LDA predicts that Rb$_2$LuInI$_6$ (Fm$\bar{3}$m, no. 225) (remark: doubtful: it includes the strain energy of another functional's geometry) has a formation energy of -1.43 eV per atom.
PBEsol predicts that KNaH4N2 (Pm) has a formation energy of -0.37 eV per atom.